Calculated properties

chalcopyrite copper indium sulfide [I-42d] by DFT (LDA) -> elastic tensor component C44 41.01 GPa, Poisson's ratio (Voigt–Reuss–Hill average) 0.344, polycrystalline longitudinal sound velocity 4.923 km/s, speed of sound (shear waves, polycrystal) 2.398 km/s, Debye temperature from elastic constants 294.0 K [experiment: Debye temperature = 264 K (bulk)]
ZrMn6AlSn5 [P-6m2] by DFT-r2SCAN (remark: doubtful) -> elastic tensor component C44 55.91 GPa, Poisson's ratio (Voigt–Reuss–Hill average) 0.208
CoAg2Cu3 [P-3m1] by PET-OMat-S (machine-learned potential) -> elastic tensor component C44 31.63 GPa, Poisson's ratio (Voigt–Reuss–Hill average) 0.362, polycrystalline longitudinal sound velocity 4.338 km/s, speed of sound (shear waves, polycrystal) 2.014 km/s, Debye temperature from elastic constants 281.5 K
RbScF2Cl2 [P4/mmm] by DFT-r2SCAN -> elastic tensor component C44 14.99 GPa, Poisson's ratio (Voigt–Reuss–Hill average) 0.273, polycrystalline longitudinal sound velocity 5.244 km/s, speed of sound (shear waves, polycrystal) 2.933 km/s, Debye temperature from elastic constants 340.2 K
Sr2SbBr [I41/amd] by DFT-HSE06 -> elastic tensor component C44 12.76 GPa, Poisson's ratio (Voigt–Reuss–Hill average) 0.230, polycrystalline longitudinal sound velocity 3.276 km/s, speed of sound (shear waves, polycrystal) 1.941 km/s, Debye temperature from elastic constants 192.4 K
InCdTiCl6 [P312] by DFT-PBEsol -> elastic tensor component C44 7.91 GPa, maximum spin magnetic moment on a single atom 0.805 μB, Poisson's ratio (Voigt–Reuss–Hill average) 0.337, polycrystalline longitudinal sound velocity 2.951 km/s, speed of sound (shear waves, polycrystal) 1.462 km/s, Debye temperature from elastic constants 161.6 K
PtAu4Cu5 [P4/mmm] by EAM (force field) -> elastic tensor component C44 62.42 GPa, Poisson's ratio (Voigt–Reuss–Hill average) 0.368, polycrystalline longitudinal sound velocity 3.542 km/s, speed of sound (shear waves, polycrystal) 1.620 km/s, Debye temperature from elastic constants 225.0 K
BaHg2Ga3 [P6/mmm] by PET-MAD-S 1.6 (machine-learned potential) -> elastic tensor component C44 9.97 GPa, Poisson's ratio (Voigt–Reuss–Hill average) 0.365, polycrystalline longitudinal sound velocity 2.675 km/s, speed of sound (shear waves, polycrystal) 1.232 km/s, Debye temperature from elastic constants 142.1 K
HfMoSb [I4/mmm] by PET-OMat-S (machine-learned potential) -> elastic tensor component C44 21.76 GPa, Poisson's ratio (Voigt–Reuss–Hill average) 0.327
Sc2GeSe [P4/mmm] by SevenNet-0 (machine-learned potential) -> elastic tensor component C44 14.59 GPa, Poisson's ratio (Voigt–Reuss–Hill average) 0.379, polycrystalline longitudinal sound velocity 4.706 km/s, speed of sound (shear waves, polycrystal) 2.079 km/s, Debye temperature from elastic constants 254.2 K
CaMnNiP2 [I-4m2] by MACE-MPA-0 (machine-learned potential) -> elastic tensor component C44 71.02 GPa, Poisson's ratio (Voigt–Reuss–Hill average) 0.212, polycrystalline longitudinal sound velocity 5.884 km/s, speed of sound (shear waves, polycrystal) 3.556 km/s, Debye temperature from elastic constants 475.1 K
Zr5FeZn4 [P4/mmm] by PET-OMat-S (machine-learned potential) -> elastic tensor component C44 24.33 GPa, Poisson's ratio (Voigt–Reuss–Hill average) 0.385, polycrystalline longitudinal sound velocity 4.529 km/s, speed of sound (shear waves, polycrystal) 1.962 km/s, Debye temperature from elastic constants 251.2 K